Simulation summary

compound	symmetry	case	method	remark	result
Cu	Fm-3m	W_Cu–Cl_Cu defect pair, periodic simulation cell of 108 sites	r2SCAN meta-GGA	-	W-Cl distance (in the most stable configuration found) 4.55 Å
the transition state of the gas-phase protolysis WOCl4 + H2O2 → WO(OOH)Cl3 + HCl	-	singlet path	ωB97X-D3(BJ)	-	W-Cl distance (breaking bond) 2.75 Å; W-Cl Mayer bond order (breaking bond) 0.45; H-O distance (breaking bond) 1.29 Å; H-O Mayer bond order (breaking bond) 0.34; W-O distance (forming bond) 2.05 Å; W-O Mayer bond order (forming bond) 0.76
entrance-channel complex of the gas-phase WOCl4 + AlH3 → WH(O)Cl3 + AlH2Cl exchange reaction	-	singlet spin state	ωB97X-D3(BJ)	-	W-Cl distance (bond that the reaction breaks) 2.28 Å; W-Cl Mayer bond order (bond that the reaction breaks) 1.18; Al-H distance (bond that the reaction breaks) 1.79 Å; Al-H Mayer bond order (bond that the reaction breaks) 0.33; W-H distance (bond that the reaction forms) 1.85 Å; W-H Mayer bond order (bond that the reaction forms) 0.57
gas-phase reaction WCl5 + cyclo[OSiH2OSiH2OSiH2] → W(OSiH2OSiH2OSiH2Cl)Cl4	-	second reactant: a molecular model of a siloxane ring of three Si; surface modeled: silica	ωB97X-D3(BJ)	the new group bends back onto the metal, which a surface may not allow; the bond is only partly broken in the product	W-Cl distance (broken bond, in the product) 2.69 Å; W-Cl Mayer bond order (broken bond, in the product) 0.32; W-O distance (new bond in the product) 1.83 Å; W-O Mayer bond order (new bond in the product) 1.19; Si-Cl distance (new bond in the product) 2.11 Å; Si-Cl Mayer bond order (new bond in the product) 0.94
transition state (WCl5 + Si(NH2)4 → W(NHSi(NH2)3)Cl4 + HCl, gas phase)	-	doublet path, step 2 of 2; second reactant: a molecular model of an amino group; surface modeled: silicon nitride	ωB97X-V	another of the model's groups binds in the highest saddle, which may lie too low	W-Cl distance (bond that the reaction breaks) 4.08 Å; W-Cl Mayer bond order (bond that the reaction breaks) 0.07; H-N distance (bond that the reaction breaks) 1.09 Å; H-N Mayer bond order (bond that the reaction breaks) 0.70; W-N distance (bond that the reaction forms) 2.16 Å; W-N Mayer bond order (bond that the reaction forms) 0.70
gaseous WCl2(NH2)⁻	-	triplet, anion of: amidodichlorotungsten	ωB97X-D3(BJ)	a ground state's spin is unsure	W-Cl distance (center to ligand) 2.323 Å; W-N distance 1.929 Å; Cl-W-Cl angle 129 degrees; Cl-W-N angle 116 degrees
activated complex in the gas-phase protolytic reaction between WCl6 and HCOOH that yields W(HCOO)Cl5 and HCl	-	singlet pathway	ωB97X-D3(BJ)	-	W-Cl distance (breaking bond) 2.94 Å; W-Cl Mayer bond order (breaking bond) 0.41; H-O distance (breaking bond) 1.48 Å; H-O Mayer bond order (breaking bond) 0.20; W-O distance (forming bond) 1.98 Å; W-O Mayer bond order (forming bond) 0.79
gaseous WClBr2⁺	-	triplet, cation of: dibromochlorotungsten	ωB97X-D3(BJ)	a ground state's spin is unsure	W-Cl distance 2.167 Å; shortest W-Br distance (center to ligand) 2.309 Å; longest W-Br distance (center to ligand) 2.323 Å; Br-W-Br angle 112 degrees; smallest Br-W-Cl angle 118 degrees; largest Br-W-Cl angle 129 degrees
gas-phase ligand exchange between WCl5 and AlI3 to form WCl4I and AlClI2	-	-	ωB97X-D3(BJ)	-	W-Cl distance (reacting bond in the first reactant) 2.30 Å; W-Cl Mayer bond order (reacting bond in the first reactant) 1.10; Hirshfeld charge on the W in the first reactant 0.51 e; Al-I distance (reacting bond in the second reactant) 2.43 Å; Al-I Mayer bond order (reacting bond in the second reactant) 1.29; Hirshfeld charge on the Al in the second reactant 0.35 e
intermediate complex in the ligand exchange WCl5 + AlI3 → WCl4I + AlClI2 in the gas phase	-	doublet, with both the old and the new bonds	ωB97X-D3(BJ)	-	W-Cl distance (bond that the reaction breaks) 2.53 Å; W-Cl Mayer bond order (bond that the reaction breaks) 0.52; Al-I distance (bond that the reaction breaks) 2.59 Å; Al-I Mayer bond order (bond that the reaction breaks) 0.73; W-I distance (bond that the reaction forms) 2.81 Å; W-I Mayer bond order (bond that the reaction forms) 0.67
protolytic ligand substitution of WCl5(g) with HN(CH3)2(g) that produces W(N(CH3)2)Cl4(g) and releases HCl(g)	-	-	ωB97X-D3(BJ)	-	W-Cl distance (reacting bond in the first reactant) 2.30 Å; W-Cl Mayer bond order (reacting bond in the first reactant) 1.10; Hirshfeld charge on the W in the first reactant 0.51 e; H-N distance (reacting bond in the second reactant) 1.01 Å; H-N Mayer bond order (reacting bond in the second reactant) 0.98
[WCl5···Si(NH2)(OSiH3)3]‡ transition state on the gas-phase pathway to W(NH2)Cl4 + SiCl(OSiH3)3	-	doublet path; second reactant: a molecular model of an amino group on oxide; surface modeled: silicon oxynitride	ωB97X-D3(BJ)	-	W-Cl distance (breaking bond) 2.62 Å; W-Cl Mayer bond order (breaking bond) 0.38; Si-N distance (breaking bond) 2.33 Å; Si-N Mayer bond order (breaking bond) 0.42; W-N distance (forming bond) 2.00 Å; W-N Mayer bond order (forming bond) 0.96
entrance-channel complex of the gas-phase WCl5 + SiH2I2 → WCl4I + SiH2ClI exchange reaction	-	multiplicity: doublet	ωB97X-D3(BJ)	-	W-Cl distance (bond that the reaction breaks) 2.34 Å; W-Cl Mayer bond order (bond that the reaction breaks) 0.98; Si-I distance (bond that the reaction breaks) 2.46 Å; Si-I Mayer bond order (bond that the reaction breaks) 0.99; W-I distance (bond that the reaction forms) 2.89 Å; W-I Mayer bond order (bond that the reaction forms) 0.46
gas-phase reaction WCl5 + SiF(OSiH3)3 → WCl4F + SiCl(OSiH3)3	-	second reactant: a molecular model of a fluoride; surface modeled: silica	ωB97X-D3(BJ)	-	W-Cl distance (reacting bond in the first reactant) 2.30 Å; W-Cl Mayer bond order (reacting bond in the first reactant) 1.10; Hirshfeld charge on the W in the first reactant 0.51 e; Si-F distance (reacting bond in the second reactant) 1.58 Å; Si-F Mayer bond order (reacting bond in the second reactant) 1.22; Hirshfeld charge on the Si at the reaction site in the second reactant 0.63 e
homogeneous gas reaction WCl5 + SiCl3 → WCl4 + SiCl4 (abstraction route)	-	-	ωB97X-D3(BJ)	-	W-Cl distance (reacting bond in the first reactant) 2.30 Å; W-Cl Mayer bond order (reacting bond in the first reactant) 1.10; Hirshfeld charge on the W in the first reactant 0.51 e